| crystal | symmetry | case | method | remark | result |
|---|---|---|---|---|---|
| Sc4Rh3Cu | P4/mmm | (110) surface, 4.5 Å film | HSE06 | - | density of states N(E) averaged over approximately E_F ± 0.2 eV 0.347 states/eV per atom |
| tetragonal Pd4Te(001) | #114 | 5.7 Å slab | r²SCAN | - | density of states N(E) averaged over approximately E_F ± 0.2 eV 0.735 states/eV per atom |
| rhombohedral Al4RhIr2Ti(11-20) | #166 | 4.3 Å slab | r²SCAN | not the ground state; doubtful | density of states N(E) averaged over approximately E_F ± 0.2 eV 0.573 states/eV per atom |
| La3CoBi | I4/mcm | (100) surface, 7.4 Å film | r²SCAN | doubtful | density of states N(E) averaged over approximately E_F ± 0.2 eV 0.605 states/eV per atom |
| tetragonal praseodymium oxytelluride | #139 | - | r²SCAN | doubtful: the cell isn't fully relaxed | density of states N(E) averaged over approximately E_F ± 0.2 eV 1.732 states/eV per atom; spin polarization near the Fermi level 100 %; largest local magnetic moment (spin contribution) 1.888 Bohr magnetons |
| hexagonal SnNi3(10-10) | #194 | 4.5 Å slab | r²SCAN | - | density of states N(E) averaged over approximately E_F ± 0.2 eV 1.637 states/eV per atom |
| orthorhombic SnPd2P(100) | #62 | 13.8 Å slab | HSE06 | - | density of states N(E) averaged over approximately E_F ± 0.2 eV 0.308 states/eV per atom |
| monoclinic CoIr2Ge4 | #12 | - | HSE06 | - | density of states N(E) averaged over approximately E_F ± 0.2 eV 0.321 states/eV per atom |